First-principles data

h-BN [P63/mmc], Al on B's site next to C on B's site, at the measured lattice, charge -1, C1 symmetry, local vibrational mode: the only one by DFT (r2SCAN) (remark: the defect's name may not fit its relaxed structure; may lie within the host's longitudinal optical band) => proportion of the vibrational mode's kinetic energy localised on the carbon of the defect 0.43, fractional contribution to the kinetic energy of the mode from one nitrogen atom located 1.31 Å from the defect carbon 0.22, fractional contribution to the kinetic energy of the mode from one nitrogen atom located 1.38 Å from the defect carbon 0.04, vibration angle of the defect's C atom with respect to the c-axis 88 degrees